C12H14N2O3S (P-1) by r2SCAN+rVV10 → valence-band separation Ev1 − Ev2 0.19 eV
C7H14CdN2O11P2 (P-1) by r2SCAN+rVV10 → valence-band separation Ev1 − Ev2 0.08 eV
C16H12BrNO5S (P-1) by r2SCAN+rVV10 → valence-band separation Ev1 − Ev2 0.06 eV
KTl2AuO2 (Pnnm) by r2SCAN+rVV10 → valence-band separation Ev1 − Ev2 0.00 eV